Computed values

interstitial F at the Σ11 symmetric tilt grain boundary (113)[1-10] in CoSi2 with the fluorite (CaF2) structure, A = 0.94 nm² per solute; r²SCAN (remark: not checked against measurements; it's nearly two separate defects in one place; on the faces it's nearly two separate defects; the host has moments that may be an artifact; the fracture surfaces are metastable); Δ(2γ_int) per solute atom in the Rice-Wang model, solute at its most stable site on either fracture surface (negative = embrittling) -1.89 eV; ΔW_sep per unit area with the solute on its preferred fracture surface, at the most stable site -0.32 J/m2; free-surface segregation energy from its most stable form, which pushes one Co off its site into an interstice, in bulk CoSi2 (negative if bound) (solute at its most stable site on either fracture surface) -3.65 eV
a-SiO2 terminated by OSi(CH3)3 (2.1 nm⁻²) and OH (2.1 nm⁻²), C atom (in C5H10O2; bonded to 2 O and C, and to C of the surface) of reacted tBuCOOH (turned into C6H13O2 (with CH3 from the slab, on Si)), 0.69 nm⁻² coverage; HSE06 ΔSCF on r²SCAN+rVV10 geometries (remark: not checked against measurements; one small patch, and a learned potential made the glass; the surface is metastable, as it has a lower form; other products may be lower); core-level C 1s binding-energy shift (relative to C bonded to 2 O and C in gaseous tBuCOOH) -2.37 eV
polar orthorhombic Hf0.5Zr0.5O2 (space group Pca2_1) with 6.25% of the cations replaced by Mg and 12.5% by Ta, zero stress, single Hf13Zr13Ta4Mg2O64 SQS, homogeneous polarization switching via Pbcm, O ions crossing the cation planes; r²SCAN+rVV10; average displacement of the anions with respect to the cations 0.708 angstrom; Z* of an anion averaged over its travel -2.03 e
short-circuited capacitor of (100)-oriented tetragonal Hf0.5Zr0.5O2 (space group P42/nmc) with (110)-oriented iridium electrodes, 8 cation planes thick, ordered alloy, clamped to the polar phase's lattice, pseudocubic indices, fourfold axis in the plane along the polar phase's long axis, fcc Ir strained to fit the film, abrupt single-domain model; PBEsol with a finer k-mesh on r²SCAN+rVV10 geometries (remark: not checked against measurements); change in the capacitor's total energy on going from the polar film to this phase 50 meV per formula unit
Al7 N8 Sc1 (No. 8), Bi incorporated on the Sc sublattice (BiSc), chemically ordered alloy; HSE06; zero-phonon line energy E_ZPL for capture of a hole by the defect with charge 0 2.88 eV; relaxation energy E_rel (hole capture, initial charge 0) 0.94 eV; mean phonon energy Eph for capture of a hole by the 0 charge state 60 meV; lower bound on the HR factor for hole capture at charge 0 15.8; classical NMP hole-capture barrier (initial charge state 0) 1.01 eV; Eem (radiative h⁺ capture, initial charge 0) 1.94 eV
the gas-phase oxidative addition Ru(CH2CHCHCH2)(CO)2 + H2O → RuH(CH2CHCHCH2)(OH)(CO)2; transition-state theory with Eckart tunneling on ωB97M-V//ωB97X-D3(BJ) (remark: this method missed its lab check on rates; part of the path wasn't followed, so the barrier may be higher; may be far slower at low pressure); log10 of the high-pressure-limit rate constant (cm³ molecule⁻¹ s⁻¹) at 100 °C -27.3; log10 of the high-pressure-limit rate constant (cm³ molecule⁻¹ s⁻¹) at 200 °C -24.4; log10 of the high-pressure-limit rate constant (cm³ molecule⁻¹ s⁻¹) at 300 °C -22.5; log10 of the high-pressure-limit rate constant (cm³ molecule⁻¹ s⁻¹) at 400 °C -21.2
tetragonal strontium titanate, Rh incorporated on the Ti sublattice (RhTi), charge 0, spin 1/2, about C1 symmetry, nucleus: O with 2 Ti at 1.88 to 2.03 Å and 2 Sr at 2.65 to 2.69 Å, 4.25 Å from the atom with the most spin; r²SCAN on HSE06 geometries (remark: some of the distortion may be the host's own; in a test radical the isotropic part was over 25% off the all-electron value); ¹⁷O isotropic hyperfine coupling constant -2.04 MHz; uniaxial hyperfine constant b of the oxygen-17 nucleus (A∥ = a + 2b) -2.09 MHz
Sn at the Σ17 (530)[001] symmetric tilt grain boundary in bcc Mo, substituting for Mo, 3.46 solute atoms per nm²; r²SCAN + Landauer transport (remark: this method missed its lab check on pure metals' clean boundaries; may not be converged); added area-specific resistance vs. the undoped boundary 0.123 fΩ m²; RA 0.984 fΩ m²; electron reflection coefficient R (mean) 54.1 %; ballistic Landauer conductance per unit area 0.5503 ×10¹⁵ S/m²